Calculated properties

Formula	Symmetry	Method	Result
Ta2CoP	P21/m	DFT-r2SCAN	field gradient Vzz (Co) -3.53 ×10²¹ V/m²; field gradient's asymmetry (Co) 0.83; quadrupole coupling size (Co) 35.8 MHz; highest NQR line (Co) 7.11 MHz; field gradient Vzz (P) -0.90 ×10²¹ V/m²; field gradient's asymmetry (P) 0.42
Ca3Ag2Zn	P4/mmm	DFT-r2SCAN	states at the Fermi level per eV per atom of its element (Ca 3d) 0.84; states at the Fermi level per eV per atom of its element (Ag 4d) 0.032; states at the Fermi level per eV per atom of its element (Zn 3d) 0.007
K2MgThTe4	P2/m, no. 10	r2SCAN+rVV10	hole mass (along a) 0.39 m_e; hole mass (along b) 2.3 m_e; hole mass (normal to the ab plane) 3.5 m_e
CaY	R-3m	DFT-r2SCAN	net magnetic moment 0.32 μB/atom
Li2CaGeSe4	I-42m, no. 121	DFT-r2SCAN	quadrupole coupling size (Ca) 0.646 MHz; highest NQR line (Ca) 0.138 MHz; field gradient Vzz (Ge) 0.69 ×10²¹ V/m²; field gradient's asymmetry (Ge) 0.00; quadrupole coupling size (Ge) 3.26 MHz; highest NQR line (Ge) 0.543 MHz
CoNiZn2	P4/mmm, no. 123	DFT-r2SCAN	quadrupole coupling size (Ni) 8.05 MHz; highest NQR line (Ni) 4.03 MHz; field gradient Vzz (Zn) -1.62 ×10²¹ V/m²; field gradient's asymmetry (Zn) 0.00; quadrupole coupling size (Zn) 4.78 MHz; highest NQR line (Zn) 1.43 MHz
TiNb3(PO4)6	P1, no. 1	DFT-HSE06	calculated band gap 1.18 eV
Ba4InI2Br	P2/m, no. 10	r2SCAN+rVV10	colour CIELAB (L*) 56; colour CIELAB (a*) 0.00; colour CIELAB (b*) 10; colour CIELAB (C*) 10
Ca3ZnGa2	P4/mmm, no. 123	DFT-r2SCAN	nearest neighbours (Ca–Ga) 3.16 Å; nearest neighbours (Ca–Zn) 3.17 Å
C22H28MnN4O6	P-1	r2SCAN+rVV10	bulk over shear modulus 2.74; longitudinal sound speed 4.50 km/s; transverse sound speed 2.23 km/s; mean sound speed 2.50 km/s; Debye temperature 362 K; minimum lattice thermal conductivity 1.2 W/(m K)
Ba8Sb5I	I-4, no. 82	r2SCAN+rVV10	nearest neighbours (Ba–Sb) 3.43 Å; nearest neighbours (Ba–I) 3.64 Å
La2MgZr	P4/mmm	DFT-r2SCAN	states at the Fermi level 1.05 per eV per atom